DFT results

Q: What does rev-vdW-DF2 give for the Ta(CH$_{3}$)$_{3}$Cl$_{2}$* → Ta(CH$_{3}$)$_{2}$Cl$_{2}$* + CH$_{3}$* step on Si-terminated TaSi$_{2}$(10-12) already holding 6.5 CH$_{3}$* per nm² (supercell area of 1.53 nm²) (remark: the surface itself rearranges; the layer rearranges into a higher form than its reference, and a lower one may exist)?
A: The tantalum-carbon distance in the activated complex (bond being broken) is 3.52 Å, the magnitude of the imaginary frequency at the transition state in the rigid-slab approximation is 2 cm-1, the Bader charge on the adsorbate in the transition state (net) is -1.45 e and the ZPE difference between transition state and initial state is 0.09 eV.